Computed values

Ba2NiTeO6 (Fm-3m) was studied in HSE06 hybrid DFT (remark: with a line 80% as strong at 359 cm⁻¹), where its frequency of the strongest infrared line in HSE06 equals 619 cm⁻¹.